Simulation summary

AlThTaO6 (Cm) / HSE06 / calculated band gap 5.37 eV
Bi3 Li1 Mg3 Sr1 (R3m) / HSEsol / calculated band gap 1.09 eV
orthorhombic CsPbBr<sub>3</sub> / HSE06 / calculated band gap 2.65 eV
LiYBr<sub>2</sub>Cl<sub>2</sub> (No. 82) / r2SCANh / calculated band gap 5.15 eV
Rb2HgF4 (I4/mmm) / r2SCAN+rVV10 / calculated band gap 2.32 eV
Cs1 Ir1 S2 (R-3m) / HSE06 with spin-orbit coupling / calculated band gap 2.26 eV
K<sub>2</sub>Ti<sub>3</sub>O<sub>7</sub> (No. 11) / r2SCAN+rVV10 / calculated band gap 3.53 eV
TiVF<sub>6</sub> (No. 148) / r2SCANh / calculated band gap 1.22 eV
spinel Y<sub>2</sub>CdSe<sub>4</sub> / HSE06 / calculated band gap 1.48 eV
AlSi<sub>2</sub>P<sub>5</sub> (No. 59) / r2SCAN / calculated band gap 0.19 eV
ZnP<sub>2</sub>O<sub>6</sub> (No. 1) / DD-r2SCANH with spin-orbit coupling / calculated band gap 10.00 eV
Li<sub>3</sub>SbS<sub>3</sub> (No. 161) / HSE06 / calculated band gap 3.31 eV
Na<sub>2</sub>Au<sub>8</sub>Zn<sub>9</sub> (No. 166) / r2SCAN / calculated band gap 0.00 eV
Ni<sub>2</sub>VS<sub>4</sub> (No. 12) / r2SCAN / calculated band gap 0.00 eV
CaZnF4 (I41/a) / r2SCAN0 / calculated band gap 9.03 eV
RbCdAs (No. 187) / HSE06 / calculated band gap 0.38 eV